Compound & Symmetry & System & Functional & Remark & Result \\
\hline
PtTe2 & P-3m1 & - & r2SCAN & - & total DOS at the Fermi energy 0.421 states/eV per atom \\
TiWC & P3m1 & +2% biaxial strain in the (10-10) plane & PBEsol & doubtful & density of states within about 0.2 eV of the Fermi energy 0.319 states/eV per atom \\